formula; system; functional; remark; result
gaseous Sn(OMe)3; name: trimethoxotin; binary-encounter-Bethe (BEB) theory on G0W0 levels//ωB97X-D3(BJ); this method missed its lab check; peak electron-impact TICS 18.7 Å²
gaseous AsI2; name: arsenic diiodide; binary-encounter-Bethe (BEB) theory on G0W0 levels//ωB97X-D3(BJ); this method missed its lab check; peak electron-impact TICS 15.7 Å²
gaseous La(NH2); name: amidolanthanum; binary-encounter-Bethe (BEB) theory on G0W0 levels//ωB97X-D3(BJ); not checked against measurements; "peak electron-impact TICS 11.7 Å²; electron energy at the ionization cross section maximum 46 eV"
gaseous SCl3; name: sulfur trichloride; binary-encounter-Bethe (BEB) theory on G0W0 levels//ωB97X-D3(BJ); this method missed its lab check; peak electron-impact TICS 14.1 Å²
gaseous Mo(CO)(PH3); name: carbonyl(phosphine)molybdenum; binary-encounter-Bethe (BEB) theory on G0W0 levels//ωB97X-D3(BJ); "not checked against measurements; a ground state's spin is unsure"; "peak electron-impact TICS 17.2 Å²; electron energy at the ionization cross section maximum 64 eV"
gaseous Sn(OH)4; name: tetrahydroxotin; binary-encounter-Bethe (BEB) theory on G0W0 levels//ωB97X-D3(BJ); this method missed its lab check; peak electron-impact TICS 11.2 Å²
gaseous As(O)H2; name: dihydridooxoarsenic; binary-encounter-Bethe (BEB) theory on Hartree-Fock orbitals with an ωB97M-V threshold; "this method missed its lab check; its ionization threshold is unsure"; peak electron-impact TICS 5.44 Å²
gaseous Se(SH); name: (sulfanyl)selenium; binary-encounter-Bethe (BEB) theory on G0W0 levels//ωB97X-D3(BJ); this method missed its lab check; peak electron-impact TICS 8.83 Å²